Simulation summary

According to DFT-r2SCAN, an extra Ru atom in amorphous La2Si2O7 (charge +2, Fermi level at mid-gap, mean over cells' lowest sites) (remark: not checked against measurements; a learned potential made the glass) has a formation energy in the Ru-rich limit (bulk Ru reference) of 2.75 eV and a solution energy referenced to the isolated Ru atom of -3.52 eV.